Calculations on CaCu2Ga in Pnma with r2SCAN meta-GGA yield a magnetic moment of 0.00 μB per atom. With r2SCAN meta-GGA, we obtain for ordered Zr1.5Ti0.5Ni in Fd-3m a volume of 17.4 Å³ per atom. Calculations on tantalum triselenide in P21/m (treated as non-magnetic) with optB86b-vdW yield a volume of 21.4 Å³ per atom. With r2SCAN+U, we obtain for the tricalcium tungstate (0 1 2) surface in Pc a surface energy of 1.15 J/m². With r2SCAN meta-GGA, we obtain for Fe3Ni in P4/mmm a size of the spin polarisation at Fermi level of 64 % and a lead of parallel spins over the best other order of 53 meV per magnetic atom. With HSE06 hybrid DFT, we obtain for Ge3P5 in C2/m a formation energy of -0.02 eV per atom. Calculations on AsCuFSr in P4/nmm with r2SCAN+rVV10 yield a volume of 17.8 Å³ per atom. With r2SCAN meta-GGA, we obtain for boron nitride in P-6m2 a density of 2.22 g/cm³, an energy above competing phases of -1220 meV/atom and a cohesive energy of 6.87 eV/atom. In experiments on BN (phase not stated), the density is 2.27 g/cm³ (ceramic) and the cohesive energy is 309 kcal/mol. Calculations on Cr3TcB8 in Pm with GGA-PBEsol yield a volume of 7.9 Å³ per atom. Calculations on NaBiCl4 in P21212 with an optimally tuned hybrid (PBE-based, with a spin-orbit correction) yield a calculated excess of the least direct gap over the band gap, by the optimally tuned hybrid of 0.23 eV. Calculations on ordered GaSb0.5P0.5 in I-42d with r2SCAN+rVV10 yield a magnetic moment of 0.00 μB per atom. Calculations on RbH in P63/mmc with r2SCAN meta-GGA yield a shear modulus of 8 GPa and a Young's modulus of 20 GPa. With r2SCAN+rVV10, for the best-conducting or the mean polarisation, we obtain for Na3O7W2 in P42/mnm an energy of the lowest plasmon for the best-conducting or the mean polarisation of 1.78 eV. Calculations on CaFNbO2 in Pbcm with r2SCAN meta-GGA yield a density of 4.81 g/cm³ and a cohesive energy of 6.33 eV/atom. Calculations on B4NbSc in P6/mmm with r2SCAN meta-GGA yield a bulk modulus of 244 GPa. With r2SCAN meta-GGA, we obtain for Mg2O12Si5 in P2/c a static dielectric constant of 5.8. With r2SCAN meta-GGA, we obtain for AlGa2Pt2 in P-3m1 a bulk modulus of 162 GPa. With r2SCAN meta-GGA, we obtain for KAg in Pm-3m a volume of 33.1 Å³ per atom. With r2SCAN+rVV10, we obtain for B3CsSe5 in P212121 a calculated band gap of 2.15 eV. With revTPSS, we obtain for CrB-type manganese monoboride a calculated band gap of 0.00 eV. In the lab, MnB (Pnma) shows a band gap of 0 eV (a metal, no gap). Calculations on CdIn4Sn in Cmmm with r2SCAN meta-GGA yield a root-mean-square Fermi velocity of 13.28 10⁵ m/s, a plasma frequency along a of 8.52 eV, a plasma frequency along b of 8.62 eV and a plasma frequency along c of 8.38 eV. With r2SCAN+rVV10, we obtain for B4Ir4Tb in P42/n a volume of 12.6 Å³ per atom. With r2SCAN+rVV10, we obtain for IrPdIn2 in Fm-3m a density of 12.97 g/cm³, a cohesive energy of 4.69 eV/atom and a states at Fermi level of 0.467 per eV per atom. Calculations on Br8I6Zr7 in R3 (temperature: 900, bands: hse06, doping: 19) with Boltzmann transport with scattering in proportion to the density of states (r2SCAN's bands fitted to HSE06's, with spin-orbit coupling) yield a Seebeck coefficient with 10¹⁹ electrons per cm³ at 900 K, with scattering in proportion to the density of states of -463 μV/K and a Seebeck coefficient with 10¹⁹ holes per cm³ at 900 K, with scattering in proportion to the density of states of 399 μV/K.